First-principles data

- one additional Cl atom incorporated in an amorphous Al60Ti40 matrix, in one cell, at the highest saddle of the easiest endless path, with nearby atoms Al 2.24, Ti 2.35, Ti 2.42 Å away, without zero-point energy: RPBE on rescaled r2SCAN geometries (remark: not checked against measurements; a site's energy may be too low, if the glass itself settled; a most stable site has a host atom moved to another place, and a lower one may have been missed; for H in metallic glasses such barriers are mostly above the measured ones; a learned potential made the glass) activation energy of diffusion 1.81 eV
- amorphous InGaZnO_x (In/Ga/Zn molar ratio 4/1/1), O atom (bonded to 3 In and 1 Zn at 2.02 to 2.47 Å), defect-free, quenched sample 6: r2SCAN with semicore states (remark: such values missed their lab check; a learned potential made the glass) quadrupole coupling C_Q of ¹⁷O 2.33 MHz
- wurtzite GaN, beryllium substituting for gallium complexed with the fluorine interstitial, charge 0, atom: F with 1 N at 1.54 Å and 1 Be at 1.62 Å, part of the defect: HSE06 ΔSCF on r2SCAN geometries (remark: such values missed their lab check, which had only other elements) core-level F 1s binding-energy shift (relative to F on N's site at charge +2) -0.55 eV
- c-Si, substitutional gold atom complexed with a substitutional sulfur atom, net spin 1 μB at charge 0 and 0 μB at charge -1: DD-r2SCAN (remark: such barriers missed their lab check, and real ones can be far lower) classical capture barrier from the configuration-coordinate curves (electron capture at charge 0) 0.00 eV, Marcus capture barrier (electron capture at charge 0) 0.00 eV, Marcus capture barrier (hole capture at charge -1) 1.34 eV